First-principles data

Q: What does HSE06 give for Cu1 Hf6 Te2(10$\bar{1}$0) surface [P$\bar{6}$2m] (thickness t = 19.5 Å)?
A: The vacuum work function is 3.69 eV.

Task: estimate the r2SCAN result for Ba6 Cu1 Ni1(10$\bar{1}$0) surface [P$\bar{3}$1c] (thickness t = 13.2 Å).
Answer: vacuum work function 2.33 eV

Q: What does HSE06 give for Al1 Ta5 W4(110) surface [P4/mmm] (thickness t = 9.2 Å)?
A: The vacuum work function is 4.96 eV.

Task: estimate the r²SCAN+rVV10 result for Mg1 N1 Sc2(10$\bar{1}$0) surface [P6$_{3}$/mmc] (thickness t = 11.1 Å).
Answer: vacuum work function 3.21 eV

Task: estimate the vdW-DF-cx result for a (100)-oriented film of Ag6 Pt5 (slab thickness ca. 9 Å, Miller indices {211} in the underlying cubic lattice, Ni substitution at the outermost Pt positions).
Answer: vacuum work function 4.57 eV

Q: What does HSE06 give for Cu1 Ir1 Zr1(100) surface [Cmcm] (thickness t = 8.4 Å)?
A: The vacuum work function is 4.28 eV.

Q: What does r2SCAN give for the (100) surface of CoPdSi [P4/nmm] (10.5 Å film)?
A: The vacuum work function is 4.63 eV.

Task: estimate the r2SCAN result for the (010) surface of AgCuNiSn [P21/m] (6.5 Å film).
Answer: vacuum work function 4.58 eV

Task: estimate the r2SCAN result for As1 Cl1 Cu2(11$\bar{2}$0) surface [P3m1] (thickness t = 6.6 Å).
Answer: vacuum work function 5.36 eV

Task: estimate the r2SCAN result for the (001) surface of K2NiF4-type K2CoF4 [I4/mmm] (6.5 Å film).
Answer: vacuum work function 2.56 eV

Task: estimate the r2SCAN result for a (001) film of Sc4TiSb5 (about 14 Å thick ({100} on the underlying cubic axes), with La for the outermost Sc).
Answer: vacuum work function 4.66 eV

Task: estimate the TASK result for Au2 Ba1 In1 Sn1(110) surface [P4/nmm] (thickness t = 9.8 Å) (remark: doubtful).
Answer: vacuum work function 3.27 eV